First-principles data

| Formula | Case | Theory | Remark | Result |
|---|---|---|---|---|
| gaseous TeS2⁻ | doublet, anion of: tellurium disulfide | ωB97X-D3(BJ) | - | ZPVE 0.065 eV |
| gaseous SnCl2(OtBu) | name: (tert-butoxo)dichlorotin | ωB97X-D3(BJ) | - | ZPVE 3.497 eV |
| gaseous TaCl4(O2CH)⁺ | doublet, cation of: tetrachloro(formato)tantalum | ωB97X-D3(BJ) | - | ZPVE 0.809 eV |
| gaseous Hf(NH2)(NMe2)⁻ | doublet, anion of: amido(dimethylamido)hafnium | ωB97X-D3(BJ) | more diffuse functions might bind the anion more | ZPVE 2.811 eV |
| gaseous GaF(OH)2⁺ | doublet, cation of: fluorodihydroxogallium | ωB97X-D3(BJ) | - | ZPVE 0.731 eV; minimum harmonic frequency ω_min 103 cm^-1; largest harmonic wavenumber 3839 cm^-1 |
| gaseous RhF(CO)3⁺ | doublet, cation of: tricarbonylfluororhodium | ωB97X-D3(BJ) | - | ZPVE 0.731 eV; minimum harmonic frequency ω_min 79 cm^-1; largest harmonic wavenumber 2364 cm^-1 |
| gaseous BF3 | name: boron trifluoride | ωB97X-D3(BJ) | - | ZPVE 0.339 eV |
| gaseous TiCp2⁺ | doublet, cation of: bis(cyclopentadienyl)titanium | ωB97X-D3(BJ) | - | ZPVE 4.654 eV |
| gaseous GeHCl2⁻ | singlet, anion of: dichlorogermyl radical | ωB97X-D3(BJ) | - | ZPVE 0.245 eV |
| gaseous GeH2(OH)2⁻ | doublet, anion of: dihydroxygermane | ωB97X-D3(BJ) | the ion is at best metastable | ZPVE 1.099 eV; minimum harmonic frequency ω_min 95 cm^-1; largest harmonic wavenumber 3865 cm^-1 |
| gaseous GeMe(OMe)2⁺ | singlet, cation of: dimethoxo(methyl)germanium | ωB97X-D3(BJ) | - | ZPVE 3.324 eV |
| gaseous AlH(OSiH3)⁺ | singlet, cation of: hydrido(siloxo)aluminium | ωB97X-D3(BJ) | - | ZPVE 1.005 eV; minimum harmonic frequency ω_min 113 cm^-1; largest harmonic wavenumber 2323 cm^-1 |
| gaseous GaH2(SiMe3)⁺ | doublet, cation of: dihydrido(trimethylsilyl)gallium | ωB97X-D3(BJ) | - | ZPVE 3.375 eV |
| gaseous SiCl4(NHMe2) | name: tetrachloro(dimethylamine)silicon | ωB97X-D3(BJ) | - | ZPVE 2.851 eV |
| gaseous Mn(MeCp)(CO)2⁺ | quartet, cation of: dicarbonyl(methylcyclopentadienyl)manganese | ωB97X-D3(BJ) | - | ZPVE 3.516 eV |
| gaseous CoCl2(NHMe2)⁻ | triplet, in loosely held pieces, anion of: dichloro(dimethylamine)cobalt | ωB97X-D3(BJ) | - | ZPVE 2.606 eV |
| gaseous SnCl3(O2CH)⁺ | doublet, rearranged, cation of: trichloro(formato)tin | ωB97X-D3(BJ) | - | ZPVE 0.737 eV; minimum harmonic frequency ω_min 44 cm^-1; largest harmonic wavenumber 3037 cm^-1 |
| gaseous ZrCl4(NH3) | name: amminetetrachlorozirconium | ωB97X-D3(BJ) | - | ZPVE 1.203 eV |
| gaseous GeH2(thf)⁺ | doublet, cation of: dihydrido(tetrahydrofuran)germanium | ωB97X-D3(BJ) | - | ZPVE 3.668 eV |
| gaseous ZnFBr⁻ | doublet, anion of: bromofluorozinc | ωB97X-D3(BJ) | - | ZPVE 0.050 eV |
| gaseous Ni(CO)3⁺ | doublet, cation of: tricarbonylnickel | ωB97X-D3(BJ) | - | ZPVE 0.619 eV; minimum harmonic frequency ω_min 52 cm^-1; largest harmonic wavenumber 2337 cm^-1 |
| gaseous MgEtCl⁺ | doublet, cation of: chloro(ethyl)magnesium | ωB97X-D3(BJ) | - | ZPVE 1.715 eV |
| gaseous InMe2Cl | name: chlorodimethylindium | ωB97X-D3(BJ) | - | ZPVE 1.977 eV |
| gaseous SiFClBr⁻ | singlet, anion of: bromochlorofluorosilyl radical | ωB97X-D3(BJ) | - | ZPVE 0.127 eV |
| gaseous GaF2Cl⁺ | doublet, cation of: chlorodifluorogallium | ωB97X-D3(BJ) | - | ZPVE 0.140 eV |
| gaseous In(NEtMe)3⁺ | doublet, cation of: tris(ethylmethylamido)indium | ωB97X-D3(BJ) | - | ZPVE 8.998 eV |
| gaseous Bi(vinyl)⁺ | doublet, cation of: vinylbismuth | ωB97X-D3(BJ) | - | ZPVE 1.122 eV; minimum harmonic frequency ω_min 239 cm^-1; largest harmonic wavenumber 3237 cm^-1 |
| gaseous Cu(OtBu) | name: (tert-butoxo)copper | ωB97X-D3(BJ) | - | ZPVE 3.409 eV |
| gaseous BFCl2⁺ | doublet, cation of: dichlorofluoroborane | ωB97X-D3(BJ) | - | ZPVE 0.239 eV |
| gaseous LuH⁺ | doublet, cation of: lutetium monohydride | ωB97X-D3(BJ) | - | ZPVE 0.108 eV; harmonic vibrational wavenumber 1737 cm^-1 |
| gaseous RuH2F2 | name: difluorodihydridoruthenium | ωB97X-D3(BJ) | - | ZPVE 0.518 eV; minimum harmonic frequency ω_min 185 cm^-1; largest harmonic wavenumber 2322 cm^-1 |
| gaseous Nb(OEt)⁺ | quartet, cation of: ethoxoniobium | ωB97X-D3(BJ) | - | ZPVE 1.918 eV |